We ran mBEEF on Ni<sub>5</sub>Si (P-62m) and found that its calculated bandgap is 0.0 eV.
We ran r2SCANh on Sc<sub>4</sub>C<sub>3</sub> (I-43d) (-1.6% biaxial strain in the (110) plane) and found that its calculated bandgap is 1.0 eV.
We ran r2SCAN on Mn<sub>2</sub>FeNi<sub>2</sub>CoAl<sub>2</sub> (P-4m2) and found that its calculated bandgap is 0.0 eV.
When Ge3S4Te2 (P3m1) (+1% biaxial strain in the (0001) plane, other dimensions held) is calculated with rev-vdW-DF2, the calculated bandgap is 0.0 eV.
We ran HSE06 on CdSc<sub>4</sub>P<sub>4</sub>Se (R3m) and found that its calculated bandgap is 2.2 eV.
When hexagonal C40 titanium disilicide is calculated with HSEsol, the calculated bandgap is 0.0 eV. Measurements on TiSi2 (ε) find a band gap of 0 eV (metallic, no gap).
When Cd<sub>5</sub>S<sub>2</sub>Se<sub>3</sub> (I4/mmm) (-3.6% uniaxial strain along [001], other dimensions held) is calculated with WC, the calculated bandgap is 0.0 eV.
We ran r2SCAN on Mg2SnO3 (P2/m) (remark: doubtful: the gap is so narrow that the bands may be crossed or inverted) and found that its calculated bandgap is 0.0 eV.
When AlHfTaO6 (P42nm) (on the lattice of AlGeTaO6) is calculated with GW (G0W0 from r2SCAN), the calculated bandgap is 4.8 eV.
We ran PBEsol on Al<sub>3</sub>B<sub>3</sub>Sb<sub>4</sub>As<sub>2</sub> (P3m1) (-0.8% biaxial strain in the (0001) plane) and found that its calculated bandgap is 0.0 eV.
We ran PBE0 on SrCu<sub>3</sub>InSe<sub>4</sub> (Ama2) (on the lattice of SrCu3InS4) and found that its calculated bandgap is 2.5 eV.
When Ca<sub>3</sub>LuNP<sub>2</sub> (Immm) is calculated with PBEsol, the calculated bandgap is 0.3 eV.
When NiIn<sub>5</sub> (I4/mcm) is calculated with r2SCAN, the calculated bandgap is 0.0 eV.
When Mn<sub>3</sub>Cr<sub>5</sub>Fe<sub>3</sub>Si<sub>5</sub> (R3m) (+3% biaxial strain in the (0001) plane) is calculated with PBEsol (remark: doubtful), the calculated bandgap is 0.0 eV.
We ran rVV10 on C<sub>6</sub>H<sub>2</sub>F<sub>4</sub>O<sub>2</sub> (P2<sub>1</sub>/c) and found that its calculated bandgap is 2.7 eV.
We ran HSE06 on monoclinic BaFeO₆Se (C2) (↑↓↑↓ spin order) and found that its calculated bandgap is 3.4 eV.